{"formula": "orthorhombic In3Y2La2", "sg": "Cmmm", "xc": "DFT (r2SCAN)", "La 5d PDOS at EF (states/eV/La atom)": 0.93, "La 4f PDOS at EF (states/eV/La atom)": 0.079, "Y 4d PDOS at EF (states/eV/Y atom)": 0.53, "In 5s PDOS at EF (states/eV/In atom)": 0.034, "In 5p PDOS at EF (states/eV/In atom)": 0.21}
{"formula": "triclinic SrCuHF6", "sg": "P-1", "xc": "DFT (r2SCAN)", "electric field gradient Vzz at Sr [×10²¹ V/m²]": 2.14, "EFG asymmetry parameter η at the Sr site": 0.87, "modulus of the strontium nuclear quadrupole coupling e²Qq/h [MHz]": 15.8, "highest zero-field quadrupole resonance frequency of the Sr nuclei [MHz]": 2.46, "electric field gradient Vzz at Cu [×10²¹ V/m²]": -24.3, "EFG asymmetry parameter η at the Cu site": 0.04}